Calculated properties

Formula & Space group & Case & Theory & Remark & Result & expt. \\
\hline
VW$_3$ & P4/mmm & - & MACE-MPA-0 (machine-learned potential) & - & Voigt–Reuss–Hill shear modulus 120.9 GPa; Hill-averaged Young's modulus 324.3 GPa; relative energy E$_{rel}$ (reference: Fm$\bar{3}$m structure) 14.20 meV per atom; Poisson's ratio ν$_H$ in the Hill approximation 0.341; longitudinal wave velocity of the polycrystalline aggregate 5.576 km s⁻¹; v$_t$ (polycrystal) 2.739 km s⁻¹ & - \\
ordered AlAs$_{0.5}$Sb$_{0.5}$ & R3m & - & PET-MAD-S 1.6 (machine-learned potential) & - & average volume per atom 26 Å3/atom & - \\
Sr$_2$AlNbO$_6$ & P4/mmm & - & HSE06 & doubtful: the cell's symmetry or starting geometry may have kept it from a lower structure & computed minimum vertical band gap 2.513 eV & - \\
MgPbTi2O6 & Pmm2 & - & HSE06+BSE & - & ground-state direct-exciton binding energy 0.746 eV; optical gap (lowest bright exciton) 3.907 eV; refractive index at λ = 589 nm from the Bethe–Salpeter equation 2.266 & - \\
CsScBiH & P3m1 & - & SCAN0 & - & average volume per atom 34 Å3/atom & - \\
Si5C2Ge3 & R3m & at 2 GPa & HSE12s & - & computed band gap E$_g$ 0.0 eV & - \\
CrRh & Pmma & at 4 GPa & BLYP & - & electronic density of states near the Fermi level (within about 0.2 eV) 1.135 states/eV per atom; average Fermi velocity 3.246 10⁵ m/s & - \\
SrCaPt2Ga & Imm2 & -1.5% biaxial strain in the (010) plane, other dimensions held & SevenNet-0 (machine-learned potential) & - & E$_{strain}$ 5.156 meV per atom; ⟨σ$_∥$⟩ (tension positive) -2.492 GPa & - \\
CsKCd$_2$SPo$_2$ & Cm & +3.6% biaxial strain in the (001) plane, other dimensions held & r2SCANh & - & computed band gap E$_g$ 1.8 eV & - \\
Ir$_2$Si & P$\bar{6}$2m & - & r2SCAN & - & average volume per atom 14 Å3/atom & - \\
La$_4$C$_4$SO$_3$ & Cm & - & MACE-MPA-0+D3(BJ) (machine-learned potential) & - & formation energy per atom -1.7 eV/atom & - \\
K2TlVSe4 & I-42m & at 1.5 GPa & r2SCAN & - & average volume per atom 29 Å3/atom & - \\
ScCu5 & F-43m & - & LDA & - & average volume per atom 13 Å3/atom & - \\
tetragonal ZrO$_2$ & - & at 10 GPa & HSE06 & - & computed band gap E$_g$ 5.7 eV & ZrO2 (tetragonal, P42/nmc) at ambient pressure: band gap 5.8 eV \\
ZrSi2C3 & I-4m2 & - & PBEsol & - & min. optical phonon freq. at Γ (imag. as negative) 163.8 cm-1 & - \\
CaAl$_2$Te$_4$ & I422 & - & r2SCAN & - & bulk elastic modulus 29 GPa & - \\